Within r2SCAN meta-GGA, a neutral Mo-on-Ta antisite (next to 2 Mo and 6 W) in Ta₃W₃Mo₂ [P1̄] (relative to the pure elements, supercell of 32 atoms) is found to have a defect formation enthalpy ΔH_f of 0.14 eV. Ba3Cu6SiGe2 [C2/m] was studied in HSE06 hybrid DFT, where its formation energy from the elements equals -0.29 eV atom⁻¹. Within r2SCAN meta-GGA, Ta incorporated on the Sc sublattice in Sc₄IrZn₃ [P4/mmm] (1-in-16 replacement) is found to have a substitution energy E_sub of 1.23 eV. Within r2SCAN meta-GGA, Ga₃Al₅N₇P [P3m1] is found to have a cell parameter a of 3.209 Å and a lattice parameter c of 21.06 Å. A neutral Pd monovacancy in PdBiS [P2₁3] (supercell of 24 atoms) was studied in vdW-DF2, where its density of states within about 0.4 eV of the Fermi energy equals 0.364 states/eV per atom. Se incorporated on the Br sublattice (site 1 of 2) in Sc₄BBr₃Cl₂ [P1̄] (1-in-9 replacement) was studied in r²SCAN+SOC, where its density of states within about 0.4 eV of the Fermi energy equals 0.370 states/eV per atom. GaAl₃P₂As₂ [P3m1] was studied in HSE06 hybrid DFT, where its atomic volume equals 21.7 Å3/atom. A neutral Ta vacancy (next to 10 Co, 3 Ni and 3 Ta) in Ta2MoCo8Ni [P3m1] (36-atom cell, from the pure elements) was studied in HSE06 hybrid DFT (remark: doubtful: it includes the strain energy of another functional's geometry), where its defect formation enthalpy ΔH_f equals 2.29 eV. Within MS0, a neutral Se-on-Cr antisite in CrAsSe [Pca2₁] (supercell of 24 atoms) is found to have a cell spin magnetic moment of 20 μB and a largest local spin magnetic moment μ_spin of 2.965 μB. Within HISS+SOC, the (101̄1) surface of Na₂Li₂PbSb₂ [R3̄m] (8.4 Å slab) is found to have a theoretical energy band gap of 0.79 eV. Within BEEF-vdW, the (110) surface of Ru3CoNiAl5 [P4mm] (6.3 Å film) (remark: doubtful: it includes the strain energy of another functional's geometry) is found to have a specific surface energy of 2.19 J m⁻². Sc₄CNS₂ [P2/m] was studied in vdW-DF-cx, where its density of states within about 0.4 eV of the Fermi energy equals 0.255 states/eV per atom. The (110) surface of Ba2Se3 [I41md] (12.8 Å film) was studied in rev-vdW-DF2, where its ionization potential equals 4.78 eV. Within r2SCAN meta-GGA, a nanosheet of Zr₂TiSe₆ [P3̄1m] (1 ML) is found to have an ionization potential of 5.73 eV. In₂Sb₂Te₅S [Cm] was studied in r²SCAN+D3(BJ), where its average distance between S and its 3 nearest neighbours equals 2.613 Å and its average distance between Te and its 3 nearest neighbours equals 2.997 Å. VTa₂C₂ [Immm] was studied in r2SCAN meta-GGA, where its cell parameter a equals 3.036 Å, its unit-cell edge length b equals 4.446 Å, its lattice parameter c equals 8.906 Å, its density equals 12.07 g/cm³, its average nearest-neighbour interatomic distance equals 2.106 Å and its average distance between V and its 4 nearest neighbours equals 2.096 Å. IrRh₂Zn [I4/mmm] was studied in PET-OMAD-S (machine-learned potential), where its bulk elastic modulus equals 245 GPa. Within EAM (force field), NiAgCu₅ [R3m] is found to have a shear modulus (VRH average) of 30.43 GPa, an isotropic Young's modulus in the Voigt–Reuss–Hill (VRH) scheme of 84.25 GPa, a c11 of 163.7 GPa, a c12 of 94.80 GPa, a c13 of 87.94 GPa and a c33 of 234.5 GPa. A neutral F monovacancy in sodium hexafluorostannate(IV) (Na₂SnF₆) [P3̄1m] (relative to the pure elements, supercell of 27 atoms) was studied in HSE06 hybrid DFT (remark: doubtful: it includes the strain energy of another functional's geometry), where its defect formation enthalpy ΔH_f equals 5.00 eV. O incorporated on the N sublattice (site 3 of 8) in TaNbN₂ [P3m1] (doped with 3.12% oxygen) was studied in r2SCAN meta-GGA, where its density of states within about 0.4 eV of the Fermi energy equals 0.147 states/eV per atom. Within HSE06+D3(BJ), Bi incorporated on the Sn sublattice (site 2 of 4) in VSn₄S₃Se₇ [P3m1] (1-in-12 replacement) (remark: doubtful: it includes the strain energy of another functional's geometry) is found to have a substitution energy E_sub of 1.42 eV. Within DFT-LDA, a neutral Mo monovacancy (next to 5 S and 1 Se) in NbMo₃S₇Se [Cm] (supercell of 24 atoms) (remark: doubtful: the cell, or its vacuum, may be too small for this result) is found to have a density of states within about 0.4 eV of the Fermi energy of 0.452 states/eV per atom. A thin (100)-oriented layer of LaIrAl₃ (thickness ≈ 9 Å, In substituted for the outermost Al) was studied in r2SCAN meta-GGA, where its vacuum work function equals 3.92 eV. Within r2SCAN meta-GGA, the (112̄0) surface of FeCo₂Ni₄ [R3m] (4.9 Å slab) is found to have a magnetic moment of 1.44 μB per atom. Within DFT (PBEsol), Hf2TiVN4 [R-3m] is found to have a cell parameter a of 3.088 Å and a lattice parameter c of 29.62 Å. Within DFT (PBEsol), Al₂Ga₂N₂PSb [Amm2] is found to have a density of states within about 0.4 eV of the Fermi energy of 0.172 states/eV per atom and a mixing energy relative to Ga₄N₂PSb and Al₄N₂PSb in the Amm2 structure of 7.437 meV atom⁻¹. Si incorporated on the Al sublattice (site 2 of 3) in dialuminum trisulfide (Al₂S₃) [R3̄] (1-in-16 replacement) was studied in DFT-LDA (remark: doubtful), where its cell spin magnetic moment equals 0.411 μB and its largest local spin magnetic moment μ_spin equals 0.083 μB. The (100) surface of InB₄Sb₅ [Imm2] (3.7 Å slab) was studied in r2SCAN meta-GGA, where its conduction band minimum below the vacuum level equals 3.95 eV. Within PET-OMAD-S+D3(BJ) (machine-learned potential), Cs2CaZn2SeS3 [Cm] is found to have a bulk elastic modulus of 35 GPa. Within HISS, the (010) surface of CsKC₂ [Pnma] (8.8 Å slab) is found to have a theoretical smallest direct gap of 3.833 eV. Within PET-MAD-S 1.6 (machine-learned potential), Sn incorporated on the Sb sublattice in La₂YSb₂ [P4/mbm] (1-in-16 replacement) is found to have a substitution energy E_sub of 0.84 eV. The (110) surface of NiZnAl4 [I41/amd] (4.1 Å film) was studied in BEEF-vdW, where its theoretical energy band gap equals 0.00 eV.